Calculated properties

| crystal | system | functional | remark | ground-state Ag partial charge from intrinsic atomic orbitals [e] |
|---|---|---|---|---|
| amorphous In$_{3}$GaZn$_{2}$O$_{8}$ capped with amorphous HfO$_{2}$ | added Ag atom (bonded to 3 O at 2.18 to 2.35 Å and 1 Zn at 2.59 Å; 0.5 Å into the amorphous In3GaZn2O8 from the interface) at interstitial Ag (charge +1; 0.5 Å into the amorphous In3GaZn2O8 from the interface) in a stack | HSE06 | one small model of the interface; includes a wider rearrangement of the stack; atoms move off their sites | 0.73 |